First-principles data

At the r2SCAN+rVV10 level, La$_{8}$AsP$_{3}$Te$_{4}$ in No. 166 shows a La 5d orbital occupancy per atom of 2.0, a La 4f orbital occupancy per atom of 0.2, a DOS-weighted average of E − E$_{F}$ over occupied La 4f states of -2.28 eV, an As 4s orbital occupancy per atom of 1.5, a DOS-weighted average of E − E$_{F}$ over occupied As 4s states of -10.52 eV and an As 4p orbital occupancy per atom of 3.7.
At the r2SCAN+rVV10 level, C$_{13}$H$_{22}$O in No. 4 shows a C 2p orbital occupancy per atom of 3.0, an occupied C 2p band center relative to the valence band maximum of -4.27 eV, a H 1s orbital occupancy per atom of 0.7, an occupied H 1s band center relative to the valence band maximum of -4.67 eV, an O 2p orbital occupancy per atom of 4.6 and an occupied O 2p band center relative to the valence band maximum of -3.27 eV.
At the DFT (r2SCAN) level, BaNiSn in No. 14 shows a Ba 5p orbital occupancy per atom of 6.0, a DOS-weighted average of E − E$_{F}$ over occupied Ba 5p states of -13.82 eV, a Ni 3d orbital occupancy per atom of 9.0, a DOS-weighted average of E − E$_{F}$ over occupied Ni 3d states of -1.58 eV, a Sn 5s orbital occupancy per atom of 1.6 and a DOS-weighted average of E − E$_{F}$ over occupied Sn 5s states of -7.36 eV.
According to DFT (r2SCAN), Sc3AuAl3Si2 in P-62m has a Sc 3d orbital occupancy per atom of 2.0, a DOS-weighted average of E − E$_{F}$ over occupied Sc 3d states of -2.37 eV, an Au 5d orbital occupancy per atom of 9.5, a DOS-weighted average of E − E$_{F}$ over occupied Au 5d states of -6.71 eV, an Al 3p orbital occupancy per atom of 2.4 and a DOS-weighted average of E − E$_{F}$ over occupied Al 3p states of -4.35 eV.
At the DFT (r2SCAN) level, Ti$_{4}$AlCO$_{2}$ in No. 194 shows an O 2p orbital occupancy per atom of 5.0 and a DOS-weighted average of E − E$_{F}$ over occupied O 2p states of -7.03 eV.
According to r2SCAN+rVV10, Cs2CrPu2Se6 in C2/m has a Cs 5p orbital occupancy per atom of 6.0, a DOS-weighted average of E − E$_{F}$ over occupied Cs 5p states of -9.12 eV, a Cr 3d orbital occupancy per atom of 4.7, a DOS-weighted average of E − E$_{F}$ over occupied Cr 3d states of -2.38 eV, a Pu 6d orbital occupancy per atom of 2.2 and a Pu 5f orbital occupancy per atom of 5.2.
According to DFT (r2SCAN), K$_{3}$CmV$_{2}$O$_{8}$ in No. 11 has a V 3d orbital occupancy per atom of 3.0, an occupied V 3d band center relative to the valence band maximum of -3.41 eV, an O 2p orbital occupancy per atom of 4.9 and an occupied O 2p band center relative to the valence band maximum of -2.36 eV.
According to DFT (r2SCAN), BaMgF4 in Cmcm has a Ba 5p orbital occupancy per atom of 5.9, an occupied Ba 5p band center relative to the valence band maximum of -8.34 eV, a F 2p orbital occupancy per atom of 5.8 and an occupied F 2p band center relative to the valence band maximum of -1.08 eV.
At the DFT (r2SCAN) level, BaIn$_{4}$F$_{12}$ in No. 229 shows a Ba 5p orbital occupancy per atom of 5.9, a DOS-weighted average of E − E$_{F}$ over occupied Ba 5p states of -14.21 eV, an In 5s orbital occupancy per atom of 0.8, a DOS-weighted average of E − E$_{F}$ over occupied In 5s states of -5.87 eV, an In 5p orbital occupancy per atom of 0.5 and a DOS-weighted average of E − E$_{F}$ over occupied In 5p states of -7.80 eV.
According to r2SCAN+U, CsIn$_{2}$MoF$_{8}$ in No. 2 has a Cs 5p orbital occupancy per atom of 6.0, an occupied Cs 5p band center relative to the valence band maximum of -6.35 eV, an In 5s orbital occupancy per atom of 0.8, an occupied In 5s band center relative to the valence band maximum of -3.90 eV, an In 5p orbital occupancy per atom of 0.8 and an occupied In 5p band center relative to the valence band maximum of -3.37 eV.
At the r2SCAN+rVV10 level, Cd(XeF$_{2}$)(BF$_{4}$)$_{2}$ in No. 14 shows a F 2p orbital occupancy per atom of 5.6 and an occupied F 2p band center relative to the valence band maximum of -3.09 eV.
According to DFT (r2SCAN), Ba2GaSn3 in Pmm2 has a Ba 5p orbital occupancy per atom of 6.0, a DOS-weighted average of E − E$_{F}$ over occupied Ba 5p states of -13.98 eV, a Ga 4s orbital occupancy per atom of 1.3, a DOS-weighted average of E − E$_{F}$ over occupied Ga 4s states of -6.63 eV, a Ga 4p orbital occupancy per atom of 2.5 and a DOS-weighted average of E − E$_{F}$ over occupied Ga 4p states of -2.75 eV.
At the r2SCAN+rVV10 level, C3H6ClN3O4 in Cmc21 shows a C 2p orbital occupancy per atom of 2.4, an occupied C 2p band center relative to the valence band maximum of -5.10 eV, a H 1s orbital occupancy per atom of 0.5, an occupied H 1s band center relative to the valence band maximum of -5.66 eV, an O 2p orbital occupancy per atom of 4.3 and an occupied O 2p band center relative to the valence band maximum of -3.64 eV.
At the r2SCAN+rVV10 level, BaIn2Te4 in Cccm shows a Ba 5p orbital occupancy per atom of 6.0, an occupied Ba 5p band center relative to the valence band maximum of -12.90 eV, an In 5s orbital occupancy per atom of 1.1, an occupied In 5s band center relative to the valence band maximum of -5.47 eV, an In 5p orbital occupancy per atom of 1.7 and a Te 5s orbital occupancy per atom of 1.8.
According to DFT (r2SCAN), Ca$_{3}$Pt$_{7}$Si$_{2}$ in No. 166 has a Pt 5d orbital occupancy per atom of 9.1, a DOS-weighted average of E − E$_{F}$ over occupied Pt 5d states of -3.81 eV, a Si 3p orbital occupancy per atom of 2.9 and a DOS-weighted average of E − E$_{F}$ over occupied Si 3p states of -5.21 eV.
At the r2SCAN+rVV10 level, K2CaInSb2 in Ibam shows a K 3p orbital occupancy per atom of 6.0, a DOS-weighted average of E − E$_{F}$ over occupied K 3p states of -15.72 eV, an In 5s orbital occupancy per atom of 1.5, a DOS-weighted average of E − E$_{F}$ over occupied In 5s states of -5.07 eV, an In 5p orbital occupancy per atom of 1.8 and a Sb 5s orbital occupancy per atom of 1.7.